Simulation summary

When a (11-20) slab of rhombohedral Cd5S2SeTe2 in R3m, No. 160 (slab thickness = 8.7 Å) is calculated with PET-MAD-S 1.6 (machine-learned potential), the surface energy is 0.3 J/m2.

We ran rVV10 on a slab model of the (001) surface of tantalum disilicide (≈8-Å-thick layer) and found that its density of states within about 0.2 eV of the Fermi level is 0.439 states/eV per atom.

We ran r2SCAN+SOC on LuAl3 in P63/mmc and found that its volume is 18 Å³/atom.

When trigonal gallium aluminum arsenide (Ga2AlAs3) in P3m1, No. 156 (+3% biaxial strain in the (0001) plane ({111} of the parent cubic lattice)) is calculated with DFT (PBEsol), the lattice constant a is 4.144 Å and the lattice constant c is 9.701 Å.